Calculated properties

With r2SCAN+rVV10, we obtain for the reaction O-Ta(NMe2)4* + N2H4 → O-Ta(NMe2)3(NHNH2)* + HNMe2 (co-reactant's ligand exchange; following O-H* + Ta(NMe2)5 → O-Ta(NMe2)4* + HNMe2; the grafted Ta is bonded to one O of the surface) on α-cristobalite SiO2(101) with 4.9 single silanols per nm² (1.63 nm² cell) (remark: the saddle covers only a later part of the step) a zero-point correction to the activation barrier (from the start of the path) of -0.08 eV and a ΔZPE (separated reactants → transition state) of 0.00 eV.
Calculations on the reaction WCl5 → WCl4* + Cl* (dissociative adsorption) on clean TiN(100) (surface supercell of 1.16 nm²) with r2SCAN+rVV10 (remark: its electronic state is in doubt) yield a difference in zero-point energy between the transition state and the adsorbed state of -0.01 eV, a ZPE(TS) − ZPE(separated reactants) of 0.03 eV and a change in the pre-reaction adsorption energy on including ZPE of 0.04 eV.